Computed values

Formula, Theory, Segregation energy ΔE_seg vs. bulk [eV], ΦBn shift [eV]
"Sb substituting for Si in plane 2 (site 2, 4 Si neighbors) at the a-Ti₀.₃₃Si₀.₆₇/Si interface, sample 4", "r2SCAN (VASP, unrelaxed, spin orbit: False)", -0.49, -0.575
"P substituting for Si in plane 3 (site 1, 4 Si neighbors) at the a-Ti₀.₃₃Si₀.₆₇/Si interface, sample 3", "r2SCAN (VASP, unrelaxed, k points: 2)", -0.41, -0.810
"Al for Si in plane 1 (site 1, with 1 Ti and 4 Si as neighbours) at a contact of amorphous Ti0.50Si0.50 on Si, sample 23", "HSE06 (VASP, unrelaxed, spin: True)", -1.19, 0.088
"As for Ge in the film (site 6, with 6 Ti and 1 Si as neighbours) at a contact of amorphous Ti0.62(Si,Ge)0.38 on Si0.5Ge0.5, sample 2", "r2SCAN (VASP, unrelaxed)", -1.28, -0.011